Calculated properties

Compound	Symmetry	Functional	Formation energy [eV/atom]	measured
LiSi2P3	Imm2, orthorhombic	DFT-r2SCAN	-0.37	-
HgInTeCl3	P21/m	optB86b-vdW	-0.89	-
zinc-blende ZnS	F-43m, cubic	DFT-HSE06	-0.97	formation enthalpy -205.98 kJ/mol (sphalerite, 298.15 K)
Li2ZrTeO6	R3	r2SCAN+rVV10	-2.35	-
Zn(NH3)CN2	Cc, monoclinic	r2SCAN+rVV10	-0.25	-
MgCoSb	F-43m, cubic	DFT-r2SCAN	-0.11	-
Ba2GeI6	P31m, trigonal	r2SCAN+rVV10	-1.46	-
Rb2MnVBr6	P2_1/c, monoclinic	r2SCAN+U+rVV10	-1.53	-
hafnium carbodiimide	C2/c, monoclinic	DFT-r2SCAN	-0.61	-
SrAu2Zn2	I4/mmm, tetragonal	DFT-r2SCAN	-0.56	-
potassium aluminate	Ima2, orthorhombic	DFT-r2SCAN	-2.79	KAlO2 (Pbca): formation enthalpy -1141 kJ/mol (298 K)
Si2SbH	Pnma, orthorhombic	r2SCAN+D4	0.08	-